When the etch step *Ru + *OH + HF(g) → *Ru-F + H2O(g) (HF turning OH into H2O; once the site has reacted with 1 HF) on bare RuO2(110) (1.18 nm² cell) is calculated with r²SCAN+rVV10 (remark: r2SCAN+rVV10's magnetism here may be an artefact), the length of the new Ru-F bond in the product is 1.88 Å.